DFT results

Within PBEsol, KSiH3 in P2_1/m is found to have a formation enthalpy of -0.15 eV atom⁻¹.
In3RhGa2 in Immm was studied in PBEsol, where its formation enthalpy equals -0.16 eV atom⁻¹.
SrSnS3 in R-3c was studied in HSE06, where its computed band-gap energy equals 1.04 eV.
Within LDA, CsYCdBr6 in P312 (remark: doubtful) is found to have a directionally averaged hole effective mass (harmonic mean) of 3.923 m0.